Computed values

CO2 adsorbed on Al/Ni-terminated NiAl(110) was studied in detailed balance with unit sticking on r2SCAN+rVV10//rev-vdW-DF2 (remark: the same calculation in rev-vdW-DF2 missed its lab check on binding energies), where its log10 of the desorption rate constant in s⁻¹ (200 °C) equals 7.1, its log10 of the desorption rate constant in s⁻¹ (300 °C) equals 8.7 and its log10 of the desorption rate constant in s⁻¹ (400 °C) equals 9.8.

Within detailed balance with unit sticking on optB88-vdW//rev-vdW-DF2, atomic Cl adsorbed on Si-terminated C49-TiSi2(021) (axes a < c < b) (remark: the same calculation in rev-vdW-DF2 missed its lab check on binding energies) is found to have a log10 of the desorption rate constant in s⁻¹ (200 °C) of -24.7, a log10 of the desorption rate constant in s⁻¹ (300 °C) of -17.8 and a log10 of the desorption rate constant in s⁻¹ (400 °C) of -13.1.

the CH₃C(CH₂)CH₃/Rh(111) adsorption system was studied in detailed balance with unit sticking on rev-vdW-DF2 (remark: this method missed its lab check on binding energies), where its log10 of the desorption rate constant in s⁻¹ (200 °C) equals 3.6, its log10 of the desorption rate constant in s⁻¹ (300 °C) equals 5.9 and its log10 of the desorption rate constant in s⁻¹ (400 °C) equals 7.6.

the NO/Ni(111) adsorption system was studied in detailed balance with unit sticking on r2SCAN+rVV10//rev-vdW-DF2 (remark: the same calculation in rev-vdW-DF2 missed its lab check on binding energies), where its log10 of the desorption rate constant in s⁻¹ (200 °C) equals -9.8, its log10 of the desorption rate constant in s⁻¹ (300 °C) equals -5.2 and its log10 of the desorption rate constant in s⁻¹ (400 °C) equals -2.0.

Within detailed balance with unit sticking on RPBE//rev-vdW-DF2, Cu(dmap)2 adsorbed on Al-terminated θ-CuAl2(001) (dmap: 1-dimethylamino-2-propoxide) (remark: the same calculation in rev-vdW-DF2 missed its lab check on binding energies) is found to have a log10 of the desorption rate constant in s⁻¹ (200 °C) of -8.6, a log10 of the desorption rate constant in s⁻¹ (300 °C) of -3.8 and a log10 of the desorption rate constant in s⁻¹ (400 °C) of -0.5.

Al(Me-amd)(CH3)2 adsorbed on Co(0001) (Me-amd: N,N'-dimethylacetamidinate) was studied in detailed balance with unit sticking on rev-vdW-DF2 (remark: this method missed its lab check on binding energies), where its log10 of the desorption rate constant in s⁻¹ (200 °C) equals 3.8, its log10 of the desorption rate constant in s⁻¹ (300 °C) equals 6.8 and its log10 of the desorption rate constant in s⁻¹ (400 °C) equals 8.8.

Within detailed balance with unit sticking on optB88-vdW//rev-vdW-DF2, CH₃CH(CH₃)CH₃* on the N-terminated ε-TaN(10-11) surface (remark: the same calculation in rev-vdW-DF2 missed its lab check on binding energies) is found to have a log10 of the desorption rate constant in s⁻¹ (200 °C) of 8.3, a log10 of the desorption rate constant in s⁻¹ (300 °C) of 9.6 and a log10 of the desorption rate constant in s⁻¹ (400 °C) of 10.5.

Within detailed balance with unit sticking on optB88-vdW//rev-vdW-DF2, SiBr₄ adsorbed on the (110) facet of tetragonal-phase MoSi₂ terminated by molybdenum and silicon (remark: the same calculation in rev-vdW-DF2 missed its lab check on binding energies) is found to have a log10 of the desorption rate constant in s⁻¹ (200 °C) of -10.3, a log10 of the desorption rate constant in s⁻¹ (300 °C) of -5.8 and a log10 of the desorption rate constant in s⁻¹ (400 °C) of -2.6.

Within detailed balance with unit sticking on optB88-vdW//rev-vdW-DF2, Al(Me-amd)Cl2 adsorbed on Al/Sc-terminated Al3Sc(111) (Me-amd: N,N'-dimethylacetamidinate) (remark: the same calculation in rev-vdW-DF2 missed its lab check on binding energies; a pose with a barely broken bond is lower; some starts fell apart, so it may be short-lived) is found to have a log10 of the desorption rate constant in s⁻¹ (200 °C) of 3.0, a log10 of the desorption rate constant in s⁻¹ (300 °C) of 5.7 and a log10 of the desorption rate constant in s⁻¹ (400 °C) of 7.7.

the BF₃/W(110) adsorption system was studied in detailed balance with unit sticking on rev-vdW-DF2 (remark: this method missed its lab check on binding energies), where its log10 of the desorption rate constant in s⁻¹ (200 °C) equals 9.8, its log10 of the desorption rate constant in s⁻¹ (300 °C) equals 10.9 and its log10 of the desorption rate constant in s⁻¹ (400 °C) equals 11.6.

CoF₂ adsorbed on the Co/Si termination of CoSi(100) was studied in detailed balance with unit sticking on rev-vdW-DF2 (remark: this method missed its lab check on binding energies; some starts fell apart, so it may be short-lived), where its log10 of the desorption rate constant in s⁻¹ (200 °C) equals -15.1, its log10 of the desorption rate constant in s⁻¹ (300 °C) equals -9.4 and its log10 of the desorption rate constant in s⁻¹ (400 °C) equals -5.5.

Within detailed balance with unit sticking on r2SCAN+rVV10//rev-vdW-DF2, the AlCl₃/Mo(321) adsorption system (remark: the same calculation in rev-vdW-DF2 missed its lab check on binding energies; some starts fell apart, so it may be short-lived) is found to have a log10 of the desorption rate constant in s⁻¹ (200 °C) of -23.9, a log10 of the desorption rate constant in s⁻¹ (300 °C) of -16.9 and a log10 of the desorption rate constant in s⁻¹ (400 °C) of -11.9.

SiF₃CH₃ adsorbed on Si-terminated MnP-type RhSi(011) (axes b < a < c) was studied in detailed balance with unit sticking on rev-vdW-DF2 (remark: this method missed its lab check on binding energies), where its log10 of the desorption rate constant in s⁻¹ (200 °C) equals 12.5, its log10 of the desorption rate constant in s⁻¹ (300 °C) equals 12.9 and its log10 of the desorption rate constant in s⁻¹ (400 °C) equals 13.2.

Within detailed balance with unit sticking on rev-vdW-DF2, RuCp2 adsorbed on Ru(10-11) (remark: this method missed its lab check on binding energies) is found to have a log10 of the desorption rate constant in s⁻¹ (200 °C) of 2.2, a log10 of the desorption rate constant in s⁻¹ (300 °C) of 4.6 and a log10 of the desorption rate constant in s⁻¹ (400 °C) of 6.3.

Within detailed balance with unit sticking on rev-vdW-DF2, MoF₅/β-Mo₂N(001) (mixed Mo/N termination) (remark: this method missed its lab check on binding energies) is found to have a log10 of the desorption rate constant in s⁻¹ (200 °C) of -37.7, a log10 of the desorption rate constant in s⁻¹ (300 °C) of -27.7 and a log10 of the desorption rate constant in s⁻¹ (400 °C) of -20.7.

Within detailed balance with unit sticking on r2SCAN+rVV10//rev-vdW-DF2, CH₃CCH adspecies on the Si-terminated (011) surface of IrSi (cell axes b < a < c) (remark: the same calculation in rev-vdW-DF2 missed its lab check on binding energies) is found to have a log10 of the desorption rate constant in s⁻¹ (200 °C) of -8.4, a log10 of the desorption rate constant in s⁻¹ (300 °C) of -3.9 and a log10 of the desorption rate constant in s⁻¹ (400 °C) of -0.7.